DFT results

formula  space group  method  remark  result
Cs3Cu2Cl5  Pnma  r2SCAN+rVV10  -  gap slope with pressure 169 meV/GPa; theoretical gap slope with log volume -2.99 eV; theoretical least direct gap slope with log volume -3.07 eV; hydrostatic bulk modulus 17.7 GPa
InTa(PO4)2  #12  r2SCAN meta-GGA  -  gap slope with pressure -194 meV/GPa; theoretical gap slope with log volume 4.46 eV; theoretical least direct gap slope with log volume 5.00 eV; hydrostatic bulk modulus 23.0 GPa
Ba3Cr2O8  #5  r2SCAN+U  -  gap slope with pressure -4.0 meV/GPa; theoretical gap slope with log volume 0.31 eV; theoretical least direct gap slope with log volume 0.20 eV; log moment slope with log volume 0.14; hydrostatic bulk modulus 77.8 GPa
GaVMoO6  #102  r2SCAN+U  -  gap slope with pressure -4.9 meV/GPa; theoretical gap slope with log volume 1.20 eV; theoretical least direct gap slope with log volume 1.20 eV; log moment slope with log volume 0.53; hydrostatic bulk modulus 245 GPa
Ca4SmO(BO3)3  Cm  r2SCAN meta-GGA  4f levels left out  gap slope with pressure 55.0 meV/GPa; theoretical gap slope with log volume -5.89 eV; theoretical least direct gap slope with log volume -5.89 eV; hydrostatic bulk modulus 107 GPa
BaW2O6  #12  r2SCAN+U  -  gap slope with pressure -12.7 meV/GPa; theoretical gap slope with log volume 1.05 eV; theoretical least direct gap slope with log volume 0.71 eV; log moment slope with log volume 0.11; hydrostatic bulk modulus 82.4 GPa
KNaGeO3  Pna21  r2SCAN meta-GGA  -  gap slope with pressure 73.8 meV/GPa; theoretical gap slope with log volume -3.66 eV; theoretical least direct gap slope with log volume -3.69 eV; hydrostatic bulk modulus 49.7 GPa
K4GeO3(NH2)2  #14  r2SCAN meta-GGA  -  gap slope with pressure 164 meV/GPa; theoretical gap slope with log volume -4.35 eV; theoretical least direct gap slope with log volume -4.48 eV; hydrostatic bulk modulus 26.5 GPa
Fe3O2(PO4)2  #14  r2SCAN+U  -  gap slope with pressure 38.9 meV/GPa; theoretical gap slope with log volume -4.15 eV; theoretical least direct gap slope with log volume -3.68 eV; log moment slope with log volume 0.12; hydrostatic bulk modulus 107 GPa
α-Sn2P2O7  #14  r2SCAN meta-GGA  -  gap slope with pressure -207 meV/GPa; theoretical gap slope with log volume 4.56 eV; theoretical least direct gap slope with log volume 4.94 eV; hydrostatic bulk modulus 22.0 GPa
NiMn(PO4)2  #11  r2SCAN+U  -  gap slope with pressure 35.2 meV/GPa; theoretical gap slope with log volume -2.91 eV; theoretical least direct gap slope with log volume -1.30 eV; log moment slope with log volume 0.31; hydrostatic bulk modulus 82.6 GPa
Ba3CaPdO6  #167  r2SCAN meta-GGA  -  gap slope with pressure 8.1 meV/GPa; theoretical gap slope with log volume -0.82 eV; theoretical least direct gap slope with log volume -0.82 eV; hydrostatic bulk modulus 102 GPa
cubic antiperovskite K3OI  -  r2SCAN+rVV10  -  gap slope with pressure 110 meV/GPa; theoretical gap slope with log volume -2.60 eV; theoretical least direct gap slope with log volume -2.60 eV; hydrostatic bulk modulus 23.6 GPa
BiVO3F  #14  r2SCAN+U  -  gap slope with pressure -47.0 meV/GPa; theoretical gap slope with log volume 2.76 eV; theoretical least direct gap slope with log volume 2.68 eV; log moment slope with log volume 0.23; hydrostatic bulk modulus 58.6 GPa
C2H2KN9  #14  r2SCAN+rVV10  -  gap slope with pressure -88.1 meV/GPa; theoretical gap slope with log volume 1.65 eV; theoretical least direct gap slope with log volume 1.56 eV; hydrostatic bulk modulus 18.7 GPa
Rb2RhF6  #164  r2SCAN meta-GGA  -  gap slope with pressure -11.3 meV/GPa; theoretical gap slope with log volume 0.33 eV; theoretical least direct gap slope with log volume 0.20 eV; log moment slope with log volume 0.05; hydrostatic bulk modulus 29.3 GPa